Formula  Space group  Functional  Remark  ΔHf [eV/atom]
AlGaS3  Cc  r²SCAN+D3(BJ)  doubtful: it includes the strain energy of another functional's geometry  -1.06